Computed values

LiCaCu4 (Cmmm), +1.5% biaxial strain in the (100) plane / AM05 / density of states within about 0.2 eV of the Fermi level: 0.392 states/eV per atom / energy relative to the unstrained cell: 1.787 meV/atom / mean in-plane stress, positive in tension: 1.244 GPa
Ir3 Pd1 (Pm-3m), on the lattice of Ni3Pd / r²SCAN / density of states within about 0.2 eV of the Fermi level: 1.120 states/eV per atom / shear modulus (Hill average): 311.4 GPa / Young's modulus (Hill average): 827.9 GPa / elastic constant C11: 1090 GPa / elastic constant C12: 667.1 GPa / elastic constant C44: 403.5 GPa
Hg2 Se1 Sn1 Te2 (P3m1) / r2SCAN+rVV10 / density of states within about 0.2 eV of the Fermi level: 0.244 states/eV per atom
C1 N1 Ta2 (P-6m2), +2.4% uniaxial strain along [0001] / optB88-vdW / density of states within about 0.2 eV of the Fermi level: 0.536 states/eV per atom / mean Fermi velocity: 3.770 10⁵ m/s / energy relative to the unstrained cell: 15.03 meV/atom / uniaxial stress, positive in tension: 17.47 GPa
As1 W1 (I41md) / r²SCAN / density of states within about 0.2 eV of the Fermi level: 0.589 states/eV per atom / mean Fermi velocity: 4.296 10⁵ m/s
L21 TmAg2In / PBE+U / density of states within about 0.2 eV of the Fermi level: 2.327 states/eV per atom / mean Fermi velocity: 1.590 10⁵ m/s / spin polarisation near the Fermi level: -79.47 % / largest spin moment on one atom: 1.397 μB
Cd4Sb2O (I4/mmm) / LAK / density of states within about 0.2 eV of the Fermi level: 0.162 states/eV per atom
ordered TiW0.5Mo0.5Si2 (Pmm2) / GGA-PBE / density of states within about 0.2 eV of the Fermi level: 0.424 states/eV per atom
RuNiGeSi (P4mm) / LAK / density of states within about 0.2 eV of the Fermi level: 0.320 states/eV per atom
Mo1 Se4 Ti1 (P-6m2), +1.5% uniaxial strain along [0001] / PBE+D3(BJ) / density of states within about 0.2 eV of the Fermi level: 0.219 states/eV per atom / energy relative to the unstrained cell: 0.650 meV/atom / uniaxial stress, positive in tension: 0.717 GPa
Cd1 Se1 Sn2 Te2 (P3m1) / rSCAN (remark: doubtful) / density of states within about 0.2 eV of the Fermi level: 0.030 states/eV per atom
AlB2-type TiB2 (P6/mmm) / WC / density of states within about 0.2 eV of the Fermi level: 0.131 states/eV per atom
Cu1 Sn4 (Ccce), -3% uniaxial strain along [010], other dimensions held / PBE+SOC (remark: doubtful) / density of states within about 0.2 eV of the Fermi level: 0.445 states/eV per atom
Ag3 Li1 (I4/mmm), +1.5% biaxial strain in the (001) plane, other dimensions held / GGA-PBEsol / density of states within about 0.2 eV of the Fermi level: 0.295 states/eV per atom / mean Fermi velocity: 10.70 10⁵ m/s / energy relative to the unstrained cell: 3.888 meV/atom / mean in-plane stress, positive in tension: 2.472 GPa
W2Mo (Fmmm), -1.5% uniaxial strain along [100] / GGA-PBE / density of states within about 0.2 eV of the Fermi level: 0.525 states/eV per atom / energy relative to the unstrained cell: 4.578 meV/atom / uniaxial stress, positive in tension: -6.110 GPa
Mn2Te3 (R-3c) / r²SCAN / density of states within about 0.2 eV of the Fermi level: 0.576 states/eV per atom / largest spin moment on one atom: 3.509 μB
Ag1 Al1 (Cmmm) / LDA / density of states within about 0.2 eV of the Fermi level: 0.274 states/eV per atom / mean Fermi velocity: 10.24 10⁵ m/s
Cu2 Ge2 Th1 (P4/nmm) / optB88-vdW / density of states within about 0.2 eV of the Fermi level: 0.302 states/eV per atom
As1 Bi3 Zn6 (R-3m) / GGA-PBEsol / density of states within about 0.2 eV of the Fermi level: 0.385 states/eV per atom
Fe1 Pb2 S6 Ta1 (Fm-3m) / GGA-PBE / density of states within about 0.2 eV of the Fermi level: 0.609 states/eV per atom / spin polarisation near the Fermi level: -33.19 % / largest spin moment on one atom: 3.207 μB
ScAlTe2H2 (Pmm2) / r²SCAN / density of states within about 0.2 eV of the Fermi level: 0.195 states/eV per atom
Co2 Ir1 Si6 (P-3m1) / LDA / density of states within about 0.2 eV of the Fermi level: 0.321 states/eV per atom
Ag2 Ge1 Pb1 S4 (C2/m), on the lattice of Na2PbGeS4 / GGA-PBEsol / density of states within about 0.2 eV of the Fermi level: 0.383 states/eV per atom
Co1 Mn2 Pt1 (P4/mmm) / WC / density of states within about 0.2 eV of the Fermi level: 0.527 states/eV per atom / mean Fermi velocity: 3.437 10⁵ m/s / spin polarisation near the Fermi level: 73.75 % / largest spin moment on one atom: 3.369 μB